compound  symmetry  system  functional  result  expt.
Hg3Te2F2  I213  -  r2SCAN meta-GGA  theoretical energy gap 1.60 eV  -
CsTl4Cl5  P4/m  -  DFT (PBE)  ΔE_f -1.19 eV per atom  -
Ni₃SnSiP  Cmc2₁, #36  -  r2SCAN meta-GGA  total magnetic moment per atom 0.00 μB/atom  -
MnI2  P-3m1  -  r2SCAN+rVV10  crystal density 5.12 g/cm^3; formation energy ΔE_cp relative to the most competing phases -313 meV/atom; cohesive energy per atom 2.94 eV per atom  density = 5 g/cm³ (given as specific gravity), cohesive energy = 2.64 eV per atom (heats of formation)
TiV₃  P4/mmm, #123  -  DFT (PBE)  ΔE_f 0.08 eV per atom  -
CaCu₂S₂  R3m, #160  -  HSE06 hybrid DFT  total magnetic moment per atom 0.00 μB/atom  -
PbMnO3  Pm-3m  -  r2SCAN meta-GGA  total magnetic moment per atom 0.00 μB/atom  -
Tl2TeCl6  P21/c  -  r2SCAN+rVV10  theoretical energy gap 2.72 eV  -
FeSbOF₆  Cc, #9  transition: Néel  r2SCAN+U fit to orders, Monte Carlo  T_N (fit to magnetic configurations) 9 K  -
Rb₂TiF₆ (rubidium hexafluorotitanate)  P3̄m1, #164  -  r2SCAN meta-GGA  ΔE_f -3.54 eV per atom  -
KPd4P2  Cmmm  -  r2SCAN+rVV10  total magnetic moment per atom 0.00 μB/atom  -
Cs₂SnAs₂  Ibam, #72  -  r2SCAN meta-GGA  theoretical energy gap 1.28 eV  -
KGd₂CrS₅  Cmcm, #63  -  DFT (PBE)  ΔE_f -1.51 eV per atom  -
Ca₃YSb₃  R3c, #161  -  r2SCAN+rVV10  cell volume per atom 29.4 A^3/atom  -
CePtSb  P6₃mc, #186  -  DFT (PBE)  ΔE_f -1.05 eV per atom  -
AlGeSe  R3̄m, #166  -  r2SCAN with spin-orbit coupling  energy gap from the r2SCAN meta-GGA with spin-orbit interaction 1.02 eV  -